Calculated properties

Within rev-vdW-DF2, an ordered monolayer of the carboxylic acid C13H10O2 (R-COOH → RCOO* + ½ H2, R = biphenyl-4-yl) on bare W(110) (3.54 molecules per nm², 1 per cell) (remark: a carboxylate has bent over, and binds through its carbon too) is found to have a mean number of bonds to the surface of 6 per molecule, a mean bond length from the molecule's O to the surface's W of 2.19 Å and a mean bond length from the molecule's C to the surface's W of 2.46 Å.
Within rev-vdW-DF2, an ordered monolayer of the thiol C2H6S (R-SH → RS* + ½ H2, R = ethyl) on bare TiN(100) (3.74 molecules per nm², 1 per cell) is found to have a mean number of bonds to the surface of 2 per molecule and a mean bond length from the molecule's S to the surface's Ti of 2.64 Å.
An ordered monolayer of the aminosilane C10H17NSi (O-H* + R-SiMe2(NMe2) → O-SiMe2R* + HNMe2, R = phenyl) on α-quartz SiO2(0001) with 9.7 geminal silanols per nm² (2.44 molecules per nm², 2 per cell) was studied in rev-vdW-DF2, where its mean number of bonds to the surface equals 1 per molecule and its mean bond length from the molecule's Si to the surface's O equals 1.69 Å.
An ordered monolayer of the alkene C4H8 (Ge-H* + R-CH=CH2 → Ge-CH2CH2R*, R = ethyl) on Ge(100)-(2×1):H with one H per dimer Ge (3.13 molecules per nm², 1 per cell) was studied in rev-vdW-DF2, where its mean number of bonds to the surface equals 1 per molecule and its bond length from the molecule's C to the surface's Ge equals 2.00 Å.
Within rev-vdW-DF2, an ordered monolayer of the amine C6H7N (R-NH2 → RNH2*, R = phenyl) on bare Co(0001) (3.81 molecules per nm², 2 per cell) is found to have a mean number of bonds to the surface of 1 per molecule and a mean bond length from the molecule's N to the surface's Co of 2.14 Å.
An ordered monolayer of the amine C6H7N (R-NH2 → RNH2*, R = phenyl) on bare Mo(110) surface (4.09 molecules per nm², 2 per cell) was studied in rev-vdW-DF2, where its mean number of bonds to the surface equals 3 per molecule, its mean bond length from the molecule's N to the surface's Mo equals 2.40 Å and its mean bond length from the molecule's C to the surface's Mo equals 2.40 Å.
Within rev-vdW-DF2, an ordered monolayer of the carboxylic acid C3H6O2 (R-COOH → RCOO* + H*, R = ethyl, H* on a surface anion) on bare (101) surface of anatase TiO<sub>2</sub> (5.17 molecules per nm², 2 per cell) (remark: protons moved, so the layer isn't quite the equation's product) is found to have a mean number of bonds to the surface of 1 per molecule and a mean bond length from the molecule's O to the surface's Ti of 2.05 Å.
Within rev-vdW-DF2, an ordered monolayer of the carboxylic acid C3H6O2 (R-COOH → RCOO* + ½ H2, R = ethyl) on bare Cu(100) surface (5.26 molecules per nm², 2 per cell) is found to have a mean number of bonds to the surface of 2.5 per molecule and a mean bond length from the molecule's O to the surface's Cu of 2.03 Å.
An ordered monolayer of the thiol C7H8S (R-SH → RS* + ½ H2, R = benzyl) on bare Au(111) surface (3.92 molecules per nm², 2 per cell) was studied in rev-vdW-DF2 (remark: without the metal adatoms that real thiolates bind; without the herringbone reconstruction), where its mean number of bonds to the surface equals 2 per molecule and its mean bond length from the molecule's S to the surface's Au equals 2.48 Å.
Within rev-vdW-DF2, an ordered monolayer of the phosphonic acid C12H11O3P (R-PO(OH)2 → RPO3H* + H*, R = biphenyl-4-yl, H* on a surface anion) on bare monoclinic HfO2(-111) (2.29 molecules per nm², 1 per cell) is found to have a mean number of bonds to the surface of 2 per molecule and a mean bond length from the molecule's O to the surface's Hf of 2.12 Å.
An ordered monolayer of the phosphonic acid C6H7O3P (R-PO(OH)2 → RPO3H* + H*, R = phenyl, H* on a surface anion) on clean α-Al<sub>2</sub>O<sub>3</sub>(0001) surface (5.11 molecules per nm², 2 per cell) was studied in rev-vdW-DF2 (remark: protons moved, so the layer isn't quite the equation's product; includes a rearrangement of the surface), where its mean number of bonds to the surface equals 3 per molecule and its mean bond length from the molecule's O to the surface's Al equals 1.89 Å.
An ordered monolayer of the thiol C6H6S (R-SH → RS* + ½ H2, R = phenyl) on bare Pt(111) surface (3.75 molecules per nm², 1 per cell) was studied in rev-vdW-DF2, where its mean number of bonds to the surface equals 3 per molecule and its mean bond length from the molecule's S to the surface's Pt equals 2.51 Å.